DFT results

With r2SCAN, we obtain for Hf1 O4 Sn1 [I4$_{1}$/a] an average volume per atom of 11.2 Å^3/atom.
Calculations on Ge1 Si1 Ti1 [C2/c] (biaxially strained by +1.6% in the (001) plane) with PET-MAD-S 1.6 (machine-learned potential) yield an average volume per atom of 15.2 Å^3/atom.